Computed values

grain-boundary Ag in fcc Rh, S11 (113)[1-10] symmetric tilt boundary, substituting for Rh 2.3 Å from the boundary plane, one solute atom per 0.84 nm²
functional: r2SCAN meta-GGA
remark: this method missed its lab check
segregation energy from substitutional solution in bulk rhodium (negative when the solute is bound): -0.04 eV